Formula, Space group, System, experimental value, Functional, Remark, Result
trigonal GaIn2P3, P3m1, "neutral missing indium atom (v_{In}) (site 1 of 2), 24-atom cell, from the pure elements", -, DFT (LDA), doubtful: it includes the strain energy of another functional's geometry, ΔEf 4.00 eV
monoclinic Al3Ga2In3N8, Cm, -, -, PBEsol+D3(BJ), doubtful: it includes the strain energy of another functional's geometry, E_f -0.66 eV per atom
trigonal Al3As2Sb(11-20) surface, P3m1, 10.3 Å film, -, DFT-r2SCAN, -, calculated energy gap 0.91 eV
Ti2LiO4 spinel, -, "boron incorporated on the oxygen sublattice (B_{O}), 12.5% B", -, PBE+D2, -, DOS near EF (about ±0.4 eV) 0.329 states/eV per atom
orthorhombic NbTi2ZrB8, Cmmm, -, -, DFT-PBEsol, -, E_f -1.02 eV per atom
triclinic Si9Ge3N16, P1, -, -, DFT-PBE, -, lattice parameter a 5.740 Å; lattice parameter b 7.924 Å; lattice parameter c 7.944 Å
tetragonal ZnCdTe2(110) surface, I-42d, 8.9 Å film, -, HSE06@PBE, -, calculated energy gap 2.38 eV
monoclinic ZnMg2CdTe4, Pm, -, -, r2SCAN+D3(BJ), -, highest zone-center phonon frequency of the computed cell 263.9 cm⁻¹; enthalpy of mixing ΔH_mix from the Pm end members CdZn3Te4 and CdMg3Te4 10.57 meV atom⁻¹
SnGe2SeTe2, Cm, "(010) surface, 6.3 Å film", -, PET-OMat-S (machine-learned potential), -, surface energy 0.32 J/m²
Sn3Si2CGe4, Imm2, "(100) surface, 8.0 Å film", -, DFT-PBEsol, -, DOS near EF (about ±0.2 eV) 0.405 states/eV per atom
GeSi3, C2/m, "(100) surface, 18.9 Å film, hydrogen-capped", -, DFT (LDA), -, IP 4.70 eV
hexagonal WN(11-20) surface, P63mc, 4.3 Å film, -, DFT-PBEsol, -, surface energy 1.76 J/m²
NbW3Mo3, R3m, -, -, DFT-PBEsol, -, DOS near EF (about ±0.4 eV) 0.471 states/eV per atom
AlN, Fm-3m, -, "AlN (wurtzite, P63mc): band gap 6.2 eV (300 K, direct)", HSE06@PBE, -, calculated energy gap 5.98 eV
tetragonal CoMnV2(110) surface, P4/mmm, 8.1 Å film, -, DFT-r2SCAN, doubtful: it includes the strain energy of another functional's geometry, surface energy 2.92 J/m²
SnSiGe2O8, P2/m, -, -, DFT-PBE, -, electron effective mass m* 0.24 m0
monoclinic GeSi3O8, P2/m, "neutral missing silicon atom (v_{Si}) (site 1 of 2), 48-atom cell, from the pure elements", -, SevenNet-l3i5 (machine-learned potential), -, ΔEf 13.96 eV
half-Heusler TiPtGe, F-43m, -, -, MACE-MPA-0 (machine-learned potential), -, volume per atom 18.0 A^3/atom
orthorhombic MoTiN(100) surface, Imma, 4.1 Å film, -, DFT-r2SCAN, -, DOS near EF (about ±0.2 eV) 0.809 states/eV per atom
Sn2GeSi, Pmm2, -, -, PBE+D3(BJ), -, E_f 0.13 eV per atom
matlockite-type BaFI, P4/nmm, "neutral interstitial iodine (I_{i}), 24-atom cell", -, DFT-PBEsol, -, calculated widest DOS gap near the Fermi level EF 0.831 eV; calculated gap between the highest occupied and lowest unoccupied levels 0.000 eV
rhombohedral BiSbTe3, R3m, "nanosheet, 3 layers", -, PBEsol+D3(BJ), doubtful, electron affinity χ 4.56 eV
tetragonal CaN2, I4/mmm, -, -, DFT-PBEsol, -, volume per atom 12.4 A^3/atom
LiInOTe, Pmm2, "Sn substituting for In, 1 in 8", -, DFT-PBE, -, DOS near EF (about ±0.4 eV) 0.174 states/eV per atom